At the GGA-PBEsol level, ScRhZnCd3 intermetallic [R3m] (remark: doubtful: the cell and its end members may not have kept one structure) shows a mixing enthalpy with respect to F-43m ScRhZn4 and F-43m ScRhCd4 of 30.83 meV per atom.